Computed values

## Co4BC [Fdd2]
HISS results
theoretical electronic band gap: 0.00 eV

## Sc3PdAg2 [P4/mmm], neutral Sc vacancy (14-fold site), 24-atom cell
r²SCAN results
average DOS within approximately ±0.4 eV of the Fermi level: 0.816 states/eV per atom

## Ag2InGaSe2Te2 [C2], (100) surface, 15.6 Å film
SOGGA results
remark: doubtful: it includes the strain energy of another functional's geometry
surface energy γ: 0.53 J m-2

## TiW7 [P-4m2]
HSE06 results
average DOS within approximately ±0.4 eV of the Fermi level: 0.531 states/eV per atom